DFT results

compound; symmetry; method; reflection dip wavelength λ_dip [nm]; R at the reflectance dip [%]
Al2 Ga1 Yb1 Zn1; I4mm; r2SCAN; 720; 45
In1 La1 Y2; Immm; r2SCAN; 420; 51
Fe4 Pt1 Rh1; F-43m; r2SCAN; 500; 54
Tm5In3; P63/mcm; r2SCAN; 690; 54
Ta2PtCu; Pmm2; r2SCAN; 500; 49
Ca1 Ge2 Rh2 Sr1; P4mm; r2SCAN; 460; 36
Ge1 Ru1 Y1; I4/mmm; r2SCAN; 660; 48
Mg8RuAu2; Immm; r2SCAN; 600; 59